{"compound": "TiZnSn", "space_group": "Amm2", "method": "DFT (r2SCAN)", "second-order elastic constant C44 [GPa]": 49.3, "second-order elastic constant C55 [GPa]": 58.8, "second-order elastic constant C66 [GPa]": 68.1}